PBEsol ΔSCF on r2SCAN+rVV10 geometries run on surface-hydroxylated m-HfO2(-111) (2.3 OH_t and 2.3 OH_br per nm²), N atom (in C12H29N3Ta; bonded to 2 C and Ta) of the adsorbed product of the step O-H* + Ta(NtBu)(NEt2)3 → O-Ta(NtBu)(NEt2)2* + HNEt2, coverage 0.76 per nm² (remark: its lab check passed, but had no case like this; the product may have lower forms) finished: core-level N 1s binding energy (from the vacuum level of the adsorbate-free surface, calibrated to one measured line) = 403.17 eV
HSE06 (relaxed in HSE06) run on interstitial O in amorphous In-Ga oxide (In:Ga = 1:5), at a site where it rests at charge 0 as a peroxide ion, with O bonded to Ga at 1.87 Å, Ga at 2.12 Å, and O bonded to Ga at 1.89 Å (remark: a learned potential made the glass; not checked against measurements, and a related check on crystals missed; one site in one model; includes a lasting rearrangement of the glass) finished: transition level below conduction band (-1/-2) = 1.89 eV, transition level above valence band (-1/-2) = 1.43 eV
binary-encounter-Bethe (BEB) theory on G0W0 levels//ωB97X-D3(BJ) run on gaseous Fe(CO)3(SMe2), name: tricarbonyl(dimethyl sulfide)iron (remark: not checked against measurements; a ground state's spin is unsure) finished: total electron-impact ionization cross section at 50 eV = 21.4 Å², total electron-impact ionization cross section at 70 eV = 23.4 Å², total electron-impact ionization cross section at 100 eV = 23.5 Å², total electron-impact ionization cross section at 200 eV = 19.8 Å², total electron-impact ionization cross section at 500 eV = 12.3 Å², total electron-impact ionization cross section at 1000 eV = 7.64 Å²
HSE run on wurtzite aluminum nitride, B_Al–Y_Al center, charge +1, spin 1/2, about Cs symmetry, nucleus: N with 4 Al at 1.86 to 1.89 Å, 2.92 Å from the atom with the most spin, mean of 2 alike finished: principal ¹⁴N hyperfine value (smallest in size) = 0.89 MHz, principal ¹⁴N hyperfine value (middle in size) = 0.90 MHz, principal ¹⁴N hyperfine value (largest in size) = 8.69 MHz, core-polarization part of the isotropic ¹⁴N hyperfine coupling = -2.44 MHz
r2SCAN on r2SCAN+rVV10 geometries run on hydroxyl-terminated bixbyite In2O3(111) with 3.4 bridging OH groups per square nanometer, C atom (in C12H33HfN4; bonded to 3 H and N; C-N 1.48 Å) of reacted Hf(NEtMe)4 (turned into C12H33HfN4 (with H from the slab, on O)), coverage 0.56 per nm² (remark: other products may be lower) finished: Bader charge of C (ground state) = 0.28 e, Bader charge of C (with the core hole, counting its charge) = -0.81 e, adsorbate's gain of Bader electrons with the core hole (which overstates the charge transfer) = 0.11
PBEsol ΔSCF on r2SCAN+rVV10 geometries run on Ru(0001) fully covered with fcc-site H, C atom (bonded to 3 H, and to Ru of the surface) of intact adsorbed CH3, coverage 0.99 per nm² (remark: not checked against measurements; at best metastable, as a reacted form is lower) finished: core-level C 1s binding-energy shift (relative to C bonded to 4 H in gaseous CH4, after adding the adsorbate-free surface's work function) = -2.96 eV
LAK on r2SCAN geometries run on underdense amorphous InGaZnO4 of density 4.75 g/cm³, In atom (neighbours O at 2.10, 2.11 and 2.19 Å; nearest metal Ga at 3.35 Å; 2.1 Å from the defect) with the most spin in its sphere at an O vacancy holding one H (charge 0; as H on metal; the missing O was bonded to 2 In and 1 Zn; nearest metals In at 2.1 Å, Zn at 2.2 Å, In at 2.4 Å, Ga at 3.1 Å and Ga at 3.8 Å) (remark: not checked against measurements; a learned potential made the glass; it may ionize in a larger cell; the isotropic part lacks core polarization; this form is never the stable one in HSE06) finished: isotropic ¹¹⁵In hyperfine coupling = 6931 MHz, principal ¹¹⁵In hyperfine value (smallest in size) = 6849 MHz, principal ¹¹⁵In hyperfine value (middle in size) = 6852 MHz, principal ¹¹⁵In hyperfine value (largest in size) = 7092 MHz
ωB97M-V/SMD//B3LYP-D4 run on the aqueous cleavage of the B-O bond of BF2-OSi(OH)3 (a cluster model of borosilicate glass) by water (helped by H3PO4), 3 further explicit waters, etchant at 1 mol/L, associative path (remark: this method missed its lab check) finished: Gibbs energy of the first intermediate relative to the separated reactants (adduct, 25 °C) = -30.3 kJ/mol
r²SCAN run on a-GaZnO (Ga:Zn = 1:5), Zn atom (bonded to 4 O; 2.57 Å from the defect) at an O vacancy (charge +2; the missing O was bonded to 1 Ga and 3 Zn; nearest metals Ga at 2.0 Å, Zn at 2.1 Å, Zn at 2.6 Å, Zn at 2.7 Å and Ga at 3.2 Å) (remark: not checked against measurements; a learned potential made the glass; without the cell's charged background, about 0.2 eV higher per unit of positive charge; with the core hole its sign may differ) finished: initial-state Zn 1s binding-energy shift (relative to its element's mean in the defect-free film) = 0.53 eV, initial-state Zn 1s binding-energy shift (relative to the same atom without the defect) = 0.26 eV
r2SCAN ΔSCF run on amorphous InGaZnO_x (In/Ga/Zn molar ratio 1/3/2), In atom (with a share of the trapped electrons; neighbours O at 2.20, 2.23, 2.25 and 2.27 Å; nearest metal Ga at 2.69 Å; 4.38 Å from the defect) at interstitial H (charge -1; as a hydroxyl; nearest metals Ga at 2.4 Å, Ga at 2.7 Å, Ga at 2.7 Å, Zn at 2.7 Å and Zn at 2.7 Å) (remark: not checked against measurements; a learned potential made the glass; metals trap two of the electrons, and in HSE06 such forms are almost never as stable as charge +1; includes a lasting rearrangement of the glass; without the cell's charged background, about 0.2 eV higher per unit of positive charge) finished: core-level In 3d binding-energy shift (relative to its element's mean in the defect-free film) = 0.03 eV
r2SCAN+rVV10 run on Si(001)-2×1, clean, simulated with four surface dimers per cell, neutral Te atom on Si's site, 1.18 nm² cell (remark: this method missed its lab check; includes a rearrangement of the surface) finished: segregation energy from the ninth atomic layer to the top atomic layer (negative if favourable) = -3.47 eV, segregation energy from the ninth atomic layer to the third atomic layer (under a dimer row) (negative if favourable) = -0.95 eV, segregation energy from the ninth atomic layer to the fourth atomic layer (under a dimer row) (negative if favourable) = -1.59 eV
r2SCAN ΔSCF on HSE06 geometries run on HfO2 on (001) silicon, Si atom (bonded to 1 O at 1.66 Å, 1 N at 1.73 Å and 2 Si at 2.33 to 2.37 Å; bonded to the added N; 0.6 Å into the Si from the interface) at a Si dangling bond (backed by two Si and one O) with added NH2 (charge 0; 0.4 Å into the amorphous HfO2 from the interface) in a stack (remark: atoms' shifts narrowly missed their lab check; one small model of the interface; the frozen core made Si's shifts 12% too large in test molecules) finished: core-level Si 2p binding-energy shift (relative to the same atom without the defect) = 0.22 eV